Calculated properties

CaI3(SCN) (space group Pmn2_1) / r²SCAN+rVV10 / E_form -0.61 eV/atom